MnPt2Al, (110) film, about 12 Å thick, with Ga for the outermost Al by PBEsol → density of states within about 0.2 eV of the Fermi energy 0.429 states/eV per atom, spin polarization near E_F -16.94 %, largest local magnetic moment (spin contribution) 4.198 μB